Simulation summary

We ran RPBE on r2SCAN geometries on Pt migration by the vacancy mechanism in VN (P-6m2) (on N's site, paired with a vacancy of N, rich limits set by the pure elements or spontaneous vacancies, ignoring other compounds) (remark: the same calculation in r2SCAN missed its lab check; may not be converged with the cell's size; an upper bound; diffusion in real samples may be far faster) and found that its activation energy of diffusion with equilibrium vacancies (V-rich) is 3.28 eV and its activation energy of diffusion with equilibrium vacancies (N-rich) is 5.22 eV. We ran optB86b-vdW on r2SCAN geometries on Si migration by the vacancy mechanism in NiSi2 (Fm-3m) (self-diffusion, rich limits set by the pure elements or spontaneous vacancies, ignoring other compounds) (remark: the same calculation in r2SCAN missed its lab check; an upper bound; diffusion in real samples may be far faster) and found that its activation energy of diffusion with equilibrium vacancies (Ni-rich) is 1.24 eV and its activation energy of diffusion with equilibrium vacancies (Si-rich) is 1.73 eV.